DFT results

1. WMo (space group #38), neutral Mo<sub>W</sub> defect (site 3 of 3), 36-atom cell, Mo-rich: PET-OMAD-S (machine-learned potential) energy of formation 0.00 eV
2. Mn<sub>2</sub>B (space group #140): PBEsol+DMFT largest lasting magnetic moment of any d shell in the paramagnetic regime 0.354 μB, max. instantaneous d moment 1.976 μB
3. Ti<sub>3</sub>Zn<sub>2</sub>O, (001) film, about 8 Å thick (on the ordered crystal's own axes), with Zr for the outermost Ti: HSE calculated E<sub>g</sub> 0.00 eV
4. Li<sub>2</sub>BaAs<sub>2</sub> (space group #139): vdW-DF-cx polycrystalline shear modulus in the Voigt-Reuss-Hill approximation 36.38 GPa, Hill Young's modulus E<sub>H</sub> 84.12 GPa, Voigt-Reuss-Hill Poisson ratio ν<sub>VRH</sub> 0.156, isotropic aggregate V<sub>P</sub> 4.439 km s⁻¹, polycrystalline shear wave velocity 2.834 km s⁻¹, θ<sub>D</sub> from the mean sound velocity 330.6 K
5. SrCaZn<sub>2</sub>Si<sub>2</sub> (space group #164), neutral V<sub>Si</sub> defect, 24-atom cell, from the pure elements: HSE (remark: doubtful: it includes the strain energy of another functional's geometry) energy of formation 2.16 eV
6. alpha-Cr(311) slab, 4.7 Å film: r²SCAN (remark: doubtful) surface energy 2.15 J/m2 [measured: Cr (bcc, Im-3m): mean surface energy = 2.2 J/m²]
7. Mo<sub>3</sub>Ni (space group #223): r²SCAN Voigt-Reuss-Hill Poisson ratio ν<sub>VRH</sub> 0.316, isotropic aggregate V<sub>P</sub> 6.419 km s⁻¹, polycrystalline shear wave velocity 3.332 km s⁻¹, θ<sub>D</sub> from the mean sound velocity 456.5 K
8. Rh<sub>3</sub>Cu<sub>7</sub>(100) slab (space group #12), 12.9 Å film: HSE WF 4.36 eV